{"formula": "Ba2ZrPbO6", "sg": "P4/mmm", "case": "-3% uniaxial strain along [001]", "xc": "PET-OMAD-S+D3(BJ) (machine-learned potential)", "volume per atom [Å³/atom]": 14.6}
{"formula": "lutetium lanthanum scandium silicide (LuLa4Sc3Si4)", "sg": "C2/m, monoclinic", "case": "under uniaxial strain of +1% in the [001] direction", "xc": "GGA-PBEsol", "volume per atom [Å³/atom]": 24.9}